{"compound": "ordered Hf0.5Zr0.5O2", "space_group": "Cmmm", "system": "silver on the hafnium site (Ag_{Hf}), using elemental reference phases for the atomic chemical potentials", "method": "HSE06 hybrid DFT", "remark": "a hybrid suits this metal reservoir poorly; not checked against measurements", "formation energy at the VBM for charge state -3 [eV]": 18.90}
{"compound": "diarsenic triselenide (As2Se3)", "space_group": "C2/m", "system": "gold interstitial (Au_{i}), dopant-favourable growth limit, μ_Au − μ_Au(elemental) = -0.06 eV", "method": "r²SCAN+rVV10 with HSE06 band edges", "remark": "a lower state may be missing; not checked against measurements", "formation energy at the VBM for charge state +3 [eV]": 0.67, "formation energy at the VBM for charge state +1 [eV]": 0.63, "formation energy at the VBM for charge state 0 [eV]": 1.48, "formation energy at the VBM for charge state -1 [eV]": 1.86, "formation energy with the Fermi level at midgap [eV]": 1.16}
{"compound": "ordered InAs0.25P0.75", "space_group": "P-43m", "system": "bromine on the phosphorus site (Br_{P}), alloy with ordered site occupancies, growth conditions best suited to forming the defect, μ_Br − μ_Br(elemental) = -1.27 eV, μ_P − μ_P(elemental) = -0.5 eV", "method": "r²SCAN+rVV10 with HSE06 band edges + a hydrogenic model with r²SCAN's band mass", "remark": "not checked against measurements", "formation energy at the VBM for charge state +1 [eV]": 0.71, "formation energy at the VBM for charge state 0 [eV]": 1.85}
{"compound": "MgZnSe2", "space_group": "P-4m2", "system": "Pd on Zn's site, an ordered alloy, in the growth that favours it most, with chemical potentials relative to the elements of -0.26 eV for Pd and -1.15 eV for Zn", "method": "r²SCAN+rVV10 with HSE06 band edges", "remark": "not checked against measurements", "formation energy at the VBM for charge state +2 [eV]": 1.20, "formation energy at the VBM for charge state +1 [eV]": 1.07, "formation energy at the VBM for charge state 0 [eV]": 1.69, "formation energy at the VBM for charge state -1 [eV]": 3.38, "formation energy at the VBM for charge state -2 [eV]": 6.13, "formation energy with the Fermi level at midgap [eV]": 1.69}
{"compound": "α-diantimony tritelluride", "system": "lithium on the antimony site (Li_{Sb}), under the most favourable growth conditions for the dopant, Δμ_Li = -1.77 eV and Δμ_Sb = -0.33 eV relative to the elemental phases", "method": "r²SCAN+rVV10 with HSE06 band edges + a hydrogenic model with r²SCAN's band mass", "remark": "an unsure finite-size correction; not checked against measurements", "formation energy at the VBM for charge state 0 [eV]": 0.12, "formation energy at the VBM for charge state -1 [eV]": 0.13}
{"compound": "cubic scandium sesquioxide", "system": "calcium on the scandium site (Ca_{Sc}), substitutional 8a site bonded to 6 O, mean bond length at the site 2.12 Å, chemical-potential limit that minimises the formation energy, μ_Ca − μ_Ca(elemental) = -5.43 eV, μ_Sc − μ_Sc(elemental) = -8.01 eV", "method": "r²SCAN with HSE06 band edges + a polaron self-interaction correction", "remark": "not checked against measurements", "formation energy at the VBM for charge state 0 [eV]": 1.92}
{"compound": "alpha-quartz silicon(IV) oxide", "space_group": "P3_221", "system": "boron on the oxygen site (B_{O}), under the most favourable growth conditions for the dopant, Δμ_B = -0.12 eV and Δμ_O = -4.53 eV relative to the elemental phases", "method": "r²SCAN with HSE06 band edges", "remark": "an unsure finite-size correction; not checked against measurements", "formation energy at the VBM for charge state +2 [eV]": -1.32}
{"compound": "BiSbTe3", "space_group": "P2/m", "system": "gallium on the antimony site (Ga_{Sb}), alloy with ordered site occupancies, growth conditions best suited to forming the defect, μ_Ga − μ_Ga(elemental) = -0.88 eV, μ_Sb − μ_Sb(elemental) = -0.26 eV", "method": "r²SCAN+rVV10 with HSE06 band edges", "remark": "an unsure finite-size correction; a lower state may be missing; not checked against measurements", "formation energy at the VBM for charge state -1 [eV]": 1.03, "formation energy at the VBM for charge state -2 [eV]": 1.41}